Simulation summary

SrCa2PbTeSe3 [Pm] was studied in AM05, where its energy relative to the composition-weighted average of SrCa2PbTe4 and SrCa2PbSe4 in their P2/m forms equals 22.09 meV atom⁻¹.